Simulation summary

HSE06-D3(BJ)//r²SCAN+rVV10 gives the reaction O-H* + Hf(MeCp)2Me2 → O-Hf(MeCp)2Me* + CH4 (Hf(MeCp)2Me2 = dimethylbis(methylcyclopentadienyl)hafnium) at a full inhibitor layer of acetic acid (bound by AcOH + OH* → C2H3O2* + H2O; 3.4 per nm²) on amorphous SiO₂ surface with an OH density of 4.1 nm⁻² (surface cell area 1.45 nm²) (remark: not checked against measurements; one patch of a glass that a learned potential made; the slab has a lower form) an E_TS − E(separated reactants) of 0.86 eV, an activation barrier from the adsorbed state of 1.81 eV, an increase in TS energy caused by the inhibitor, relative to the uninhibited surface, each at its best site of 1.45 eV and a reaction energy including product desorption, relative to the separated reactants of -0.93 eV.